Crystal  Space group  Case  Functional  Remark  Result
gas-phase ligand exchange Ni(EtCp)2 + Al(CH3)3 → Ni(EtCp)(CH3) + Al(EtCp)(CH3)2  -  -  r2SCAN-D4//ωB97X-D3(BJ)  not checked against measurements  enthalpy of the transition state at 298 K relative to the separated reactants for step 1 of 2 on the triplet pathway 21.4 kJ mol⁻¹
bare (100)-oriented MgO surface  -  ordered monolayer of the phosphonic acid C10H6F17O3P (R-PO(OH)2 → RPO3H* + H*, R = 1H,1H,2H,2H-perfluorodecyl, H* on a surface anion), 3.25 molecules per nm², 2 per cell  r2SCAN+rVV10 on rev-vdW-DF2 geometries  this kind of calculation missed its lab check; such changes were mostly too negative  ΔWF upon coating (vacuum-level offset, band bending not included) 2.73 eV
hydroxylated wurtzite ZnO(0001) (5.6 bridging OH/nm²)  -  C atom (in C10H14InO4; bonded to H and 2 C; one of 2 alike) of the adsorbed product of the step O-H* + In(acac)3 → O-In(acac)2* + Hacac, coverage 0.92 per nm²  r2SCAN on r2SCAN+rVV10 geometries  the slab has an unscreened polarization field; the product may have lower forms  Bader charge on C in the ground state 0.00 e; atoms-in-molecules (AIM) charge on C with the core vacancy present and its charge counted -1.25 e; gain in QTAIM electron population of the adsorbate due to the core hole (exaggerates the charge transfer) 0.14
the aqueous cleavage of the Si-N bond of Si(NH2)3-NH2 (a cluster model of silicon nitride) by F⁻  -  4 further explicit waters, etchant at 1 mol/L, associative path  ωB97M-V/C-PCM//B3LYP-D4  this method missed its lab check  ΔG(separated reactants → reactant complex) at 25 °C 33.5 kJ mol⁻¹; G$_{rel}$ of the 1st TS (forming Si–F bond, 25 °C, zero at separated reactants) 61.3 kJ mol⁻¹; free energy of intermediate 1 (adduct) at 25 °C with respect to the separated reactants 50.8 kJ mol⁻¹; free energy of the hydrogen-transfer transition state TS2 with respect to the isolated reactants at 25 °C 57.4 kJ mol⁻¹; second-intermediate free energy referenced to the free reactants (adduct, 25 °C) 37.6 kJ mol⁻¹; ΔG(separated reactants → adduct IM3) at 25 °C 38.3 kJ mol⁻¹
fluorinated monoclinic HfO2(-111), with 18.3 F per nm²  -  reaction Hf(NH2)* + F* + NH3(g) → Hf(NH2)2* + HF(g) at a top Hf atom (originally bonded to 6 F; already out on the surface, 6.3 Å from its lattice site), in a rebuilt form of the surface, 1.31 nm² cell  HSE06-D3(BJ)//r2SCAN+rVV10  not checked against measurements; the surface has many rebuilt forms, and lower ones may exist; the surface is metastable, as it has a lower form  reaction energy ΔE for taking up the ligand 0.71 eV
amorphous indium gallium zinc oxide with an atomic ratio of In:Ga:Zn = 5:1:6  -  O atom (of those within 4 Å) whose 1s level changes most at an O vacancy holding two H (charge 0)  HSE06 on r2SCAN geometries  such values missed their lab check; a learned potential made the glass; some sites include a lasting rearrangement of the glass  site-averaged magnitude of C_Q for ¹⁷O (6 sites) 2.40 MHz; ¹⁷O NMR quadrupolar coupling magnitude abs(C_Q), lowest of 6 sites 1.51 MHz; max abs(C_Q) of ¹⁷O over 6 sites 3.27 MHz; spread (1 s.d.) in the absolute value of the nuclear quadrupole coupling constant C_Q of ¹⁷O among 6 sites 0.61 MHz
orthorhombic Hf0.5Zr0.5O2(100) on amorphous Al2O3  -  Al atom (bonded to 5 O at 1.79 to 1.90 Å; 2.3 Å from the defect's centre; 0.8 Å into the amorphous Al2O3 from the interface) at an O vacancy (charge -1; spin moment 1 μB; at the interface) in a stack  r2SCAN ΔSCF on HSE06 geometries  atoms' shifts narrowly missed their lab check; one small model of the interface; the alloy is an ordered stand-in; the mean of any spin-split line; the frozen core made Al's shifts 12% off in test molecules  Al 2p chemical shift from the average binding energy in the bulk-like region of the amorphous Al$_{2}$O$_{3}$ in the absence of the defect -0.86 eV
amorphous indium gallium zinc oxide with an atomic ratio of In:Ga:Zn = 3:2:1  -  In atom (bonded to 6 O at 2.09 to 2.57 Å), defect-free, quenched sample 8  r2SCAN with semicore states  such values missed their lab check, which had only other elements; a learned potential made the glass  ¹¹⁵In quadrupolar coupling constant C_Q -213 MHz
chd* → cyclo[CH$_{2}$CHCHCHCHCH]* + H* on the (110) facet of Mo precovered with 10.7 F per square nanometre  -  1.12 nm² cell, chd: 1,3-cyclohexadiene  optB88-vdW//rev-vdW-DF2  the same calculation in rev-vdW-DF2 missed its lab check on clean surfaces' barriers; the layer rearranges into a higher form than its reference, and a lower one may exist; the layer has a lower arrangement that the search missed  reaction barrier measured from the adsorbed reactant 0.28 eV
amorphous La2Si2O7  -  reaction La-O + H2 → La-H + H-O of one molecule with one La-O bond, at one 2.43 Å bond picked as typical, with the attacked La bonded to 8 O, and the leaving O to 1 Si and 2 La at angles of 108° and 157° to the bond  PBE0-D3(BJ) on r2SCAN+rVV10 geometries  not checked against measurements; a learned potential made the glass; the search is unsure in glasses with a metal  energy of the pre-reaction complex relative to the gas-phase molecule and the bare glass 0.16 eV
4H-SiC  P6$_{3}$mc, No. 186  $\mathrm{F_{C}}$-$\mathrm{V_{C}}$ complex, on the quasi-cubic site of C and the quasi-cubic site of C, net spin 0 μB at charge +1 and 1 μB at charge 0, in a metastable form at charge +1  HSE06  -  trap level E$_{t}$ − E$_{v}$ (+1/0) 2.02 eV; trap depth E$_{c}$ − E$_{t}$ (+1/0) 1.12 eV
gaseous GaHBr2  -  name: dibromohydridogallium  binary-encounter-Bethe (BEB) theory on G0W0 levels//ωB97X-D3(BJ)  not checked against measurements  electron collisional ionisation rate coefficient in a Maxwellian plasma with kT_e = 2 eV 3.4e-16 m³/s; electron collisional ionisation rate coefficient in a Maxwellian plasma with kT_e = 3 eV 2.9e-15 m³/s; electron collisional ionisation rate coefficient in a Maxwellian plasma with kT_e = 5 eV 1.9e-14 m³/s; electron collisional ionisation rate coefficient in a Maxwellian plasma with kT_e = 10 eV 9.2e-14 m³/s